A two-dimensional (2D) nanosheet of H$_{2}$ILa (P-3m1, No. 164) (1L nanosheet) was studied in PBEsol+D3, where its conduction-band effective mass equals 1.35 m_0. Within DFT-HSE06, Ba$_{2}$Ga$_{2}$O$_{5}$ (C2/m, No. 12) is found to have a conduction-band effective mass of 0.36 m_0. Ga2Al3P4As (Imm2) was studied in DFT-r2SCAN (remark: doubtful), where its conduction-band effective mass equals 0.37 m_0. Al$_{3}$In$_{5}$O$_{12}$ (Imm2, No. 44) was studied in DFT-PBEsol, where its conduction-band effective mass equals 0.21 m_0. Within DFT-PBEsol, BaAlSnH (P3m1) is found to have a conduction-band effective mass of 0.40 m_0. Within HISS, BrN$_{3}$Pb (Pnma, No. 62) (remark: doubtful) is found to have a conduction-band effective mass of 0.60 m_0. HfO$_{4}$Zn$_{2}$ (Pbam, No. 55) was studied in DFT (LDA), where its conduction-band effective mass equals 0.31 m_0. Within r2SCAN+rVV10, NaAgIn2Te4 (I-42m) is found to have a conduction-band effective mass of 0.11 m_0. Ga$_{2}$NbO$_{8}$P (P-4, No. 81) was studied in DFT-r2SCAN, where its conduction-band effective mass equals 1.97 m_0. Within DFT-PBEsol, LiRbSTeZn (C222$_{1}$, No. 20) (remark: doubtful: it relaxed to a cell whose proportions differ from the given one's by over 8%) is found to have a conduction-band effective mass of 0.20 m_0. GeIKO$_{6}$ (P312, No. 149) was studied in DFT (LDA), where its conduction-band effective mass equals 0.59 m_0. Within HISS+SOC, CdAt2 (Fdd2) is found to have a conduction-band effective mass of 0.15 m_0. Within WC, BiBr$_{2}$Ca$_{8}$SbTe$_{4}$ (C222, No. 21) (remark: doubtful) is found to have a conduction-band effective mass of 0.28 m_0. Ag$_{2}$Pt$_{4}$S$_{5}$Se (Cm, No. 8) was studied in TPSS (remark: doubtful: the gap is so narrow that the bands may be inverted), where its conduction-band effective mass equals 0.22 m_0. Within DFT-PBEsol, Fr3FeF6 (Fm-3m) (remark: doubtful) is found to have a conduction-band effective mass of 6.39 m_0. Within DFT-PBEsol, F$_{8}$LuSrY (C2, No. 5) is found to have a conduction-band effective mass of 0.68 m_0. AgRbS$_{3}$ (C2/c, No. 15) was studied in r2SCAN+SOC, where its conduction-band effective mass equals 0.58 m_0. CdMg$_{3}$P$_{3}$Rb (Pmm2, No. 25) was studied in DFT (LDA), where its conduction-band effective mass equals 0.34 m_0. MgS$_{3}$Sr$_{2}$ (P-3m1, No. 164) was studied in PBEsol+D3(BJ), where its conduction-band effective mass equals 0.43 m_0. Within WC, Al$_{2}$As$_{3}$Sc$_{3}$Se$_{3}$ (Pmm2, No. 25) is found to have a conduction-band effective mass of 0.69 m_0. CdCs$_{2}$K$_{2}$P$_{2}$ (R-3m, No. 166) was studied in DFT-r2SCAN, where its conduction-band effective mass equals 0.32 m_0. ZrSnS4 (Imma) was studied in optB88-vdW (remark: doubtful: the gap is so narrow that the bands may be inverted), where its conduction-band effective mass equals 0.19 m_0. Within DFT (LDA), I$_{4}$MgV (P2/m, No. 10) (remark: doubtful) is found to have a conduction-band effective mass of 1.10 m_0. GeHfNi (F-43m, No. 216) was studied in DFT (LDA), where its conduction-band effective mass equals 0.60 m_0.